First-principles data

r2SCAN run on Li3Pd2Ga3 in R3m, #160 finished: interband ε2 at 0.5 eV = 85, interband ε2 at 0.75 eV = 52, interband ε2 at 1 eV = 27, interband ε2 at 1.25 eV = 13, interband ε2 at 1.5 eV = 7.3, interband ε2 at 2 eV = 5.2